With r²SCAN, we obtain for GaAl2P3 (I-4m2, no. 119) a lattice constant a of 3.868 Å, a lattice constant c of 16.37 Å, a density of 2.937 g/cm³ and a mean distance to the nearest neighbour of 2.366 Å.
With HSE, we obtain for InAl3BiAs3 (Pm) a volume of 26.3 Å³ per atom.
Calculations on CaGaH5 (P21, no. 4) ((001) in-plane biaxial strain of +1%) with GGA-PBEsol yield a lowest optical phonon at the zone centre (negative if imaginary) of 44.89 cm⁻¹.
With r²SCAN, we obtain for LuScTa2O8 (P2, no. 3) (remark: doubtful) a hole mass (harmonic mean over directions) of 2.175 m_e.